{"compound": "YPtNi", "space_group": "Imma", "method": "MACE-MPA-0 (machine-learned potential)", "remark": "without LO-TO splitting", "highest zone-center phonon [cm⁻¹]": 232}
{"compound": "barium strontium magnesium antimonide (Ba2SrMg2Sb4)", "space_group": "C2/m, monoclinic", "method": "PET-OMAD-S (machine-learned potential)", "remark": "without LO-TO splitting", "highest zone-center phonon [cm⁻¹]": 234}
{"compound": "gamma'-MoC", "space_group": "P63/mmc", "system": "on the lattice of MoN", "method": "HISS", "remark": "without LO-TO splitting", "highest zone-center phonon [cm⁻¹]": 784}
{"compound": "intermetallic PtNi2Cu3", "space_group": "P-6m2, hexagonal", "method": "DFT (PBEsol)", "remark": "without LO-TO splitting", "highest zone-center phonon [cm⁻¹]": 285}
{"compound": "Zn6HgSe3Te4", "space_group": "R3m, rhombohedral", "system": "at the lattice parameters of Cd6HgSe3Te4", "method": "r2SCAN meta-GGA", "remark": "without LO-TO splitting", "highest zone-center phonon [cm⁻¹]": 187}
{"compound": "silver ruthenium bromide (Ag2RuBr6)", "space_group": "R-3, rhombohedral", "method": "r2SCAN+rVV10", "remark": "without LO-TO splitting", "highest zone-center phonon [cm⁻¹]": 222}
{"compound": "Rb2MnI5Br", "space_group": "I4mm", "method": "r2SCAN meta-GGA", "remark": "without LO-TO splitting", "highest zone-center phonon [cm⁻¹]": 239}
{"compound": "chalcopyrite CdSnAs2", "method": "PET-OMat-S (machine-learned potential)", "remark": "without LO-TO splitting", "highest zone-center phonon [cm⁻¹]": 211}